Computed values

Mo3Nb (space group No. 123), neutral V_Mo defect (next to 8 Mo), 32-atom cell, Nb-rich | MS-B86bl (remark: doubtful: it includes the strain energy of another functional's geometry) | E_f 4.31 eV
PbMgSSe (space group No. 187), neutral S_Se defect, 32-atom cell, from the pure elements | r2SCAN+rVV10 | E_f -0.34 eV
FeSr2O3F (space group No. 107), neutral V_O defect (next to 1 Fe), 28-atom cell, from the pure elements | r2SCAN+rVV10 (remark: doubtful: it includes the strain energy of another functional's geometry) | E_f 5.43 eV
Al2Ga3In3N8 (space group No. 6), neutral V_N defect (site 2 of 8), 32-atom cell, from the pure elements | r2SCAN+D3(BJ)-ATM (remark: doubtful: it includes the strain energy of another functional's geometry) | E_f 3.57 eV
NaIrS2 (space group P-3m1), neutral Li interstitial, 36-atom cell, from the pure elements | DFT (r2SCAN) | E_f 0.85 eV
TiHf3Sr4O12 (space group No. 2), neutral V_Sr defect (8-fold site), 40-atom cell, from the pure elements | optB88-vdW (remark: doubtful: it includes the strain energy of another functional's geometry) | E_f 9.45 eV
CuAu14Ge (space group No. 38), neutral Ge_Au defect (site 4 of 7), 32-atom cell, from the pure elements | OFR2 (remark: doubtful: it includes the strain energy of another functional's geometry) | E_f 0.34 eV
GaMn4CuSe8 (space group No. 119), neutral N_i defect, 28-atom cell, from the pure elements | DFT (PBEsol) | E_f 2.14 eV
YO (space group No. 166), neutral V_Y defect (14-fold site), 28-atom cell, Y-rich | PET-OMat-S (machine-learned potential) | E_f 2.21 eV
Al5GaP2As4 (space group No. 156), neutral V_Al defect (site 4 of 5), 48-atom cell, from the pure elements | DFT (r2SCAN) | E_f 4.94 eV
SnSrNa2I6 (space group No. 146), neutral V_Na defect (site 1 of 2), 40-atom cell, from the pure elements | BEEF-vdW (remark: doubtful: it includes the strain energy of another functional's geometry) | E_f 3.15 eV
diamond (C), neutral H_i defect, 54-atom cell, from the pure elements | DFT (PBEsol) (remark: doubtful) | E_f 5.17 eV
rhombohedral ScF3 (space group No. 167), neutral H_i defect, 32-atom cell, Sc-rich | hybrid DFT (HSE06) (remark: doubtful: it includes the strain energy of another functional's geometry) | E_f 2.37 eV
AlNi3YB (space group No. 191), neutral Al_Y defect (next to 6 B, 12 Ni and 2 Y), 36-atom cell, from the pure elements | BEEF-vdW (remark: doubtful: it includes the strain energy of another functional's geometry) | E_f 1.27 eV
rhombohedral Fe17Y2, neutral V_Fe defect (13-fold site), 38-atom cell, Y-rich | MACE-MPA-0 (machine-learned potential) | E_f 1.84 eV
In3AuZr4 (space group No. 123), neutral Au_In defect (site 1 of 2), 32-atom cell, from the pure elements | hybrid DFT (HSE06) (remark: doubtful: it includes the strain energy of another functional's geometry) | E_f -0.04 eV